LDA gives FeCoC2O6 (R-3, rhombohedral) ((0001) plane strained biaxially by -1.6%) a D(E) averaged from about 0.2 eV below to about 0.2 eV above EF of 0.846 states/eV per atom, a spin polarisation of the electronic states near the Fermi level of -96.29 %, a largest atomic spin magnetic moment of 3.619 μ_B, a total energy per atom referenced to zero strain of 4.237 meV per atom and a mean in-plane stress (negative in compression) of -4.729 GPa.